Calculated properties

DFT-r2SCAN run on diamond-cubic Ge (space group Fd-3m), vacancy of Ge next to interstitial F, at the measured lattice, charge -3 (remark: such values missed their lab check; one k-point can split like atoms by about 0.3 eV) finished: initial-state Ge 2p core-level binding energy shift relative to the pristine crystal, averaged over 2 atoms at 2.3 Å from the defect center (lower value of 2 inequivalent site types at that distance) = -1.14 eV, initial-state Ge 2p core-level binding energy shift relative to the pristine crystal for an atom 2.3 Å from the defect center (higher value of 2 inequivalent site types at that distance) = -1.05 eV, initial-state shift in Ge 2p core-electron binding energy (ΔCEBE) from its perfect-crystal value, for a single atom 2.4 Å from the defect center = -0.30 eV, initial-state shift in Ge 2p core-electron binding energy (ΔCEBE) from its perfect-crystal value, for a single atom 3.6 Å from the defect center = -0.57 eV, initial-state Ge 2p core-level binding energy shift relative to the pristine crystal, averaged over 2 atoms at 3.7 Å from the defect center (lower value of 2 inequivalent site types at that distance) = -0.62 eV, initial-state Ge 2p core-level binding energy shift relative to the pristine crystal, averaged over 2 atoms at 3.7 Å from the defect center (higher value of 2 inequivalent site types at that distance) = -0.49 eV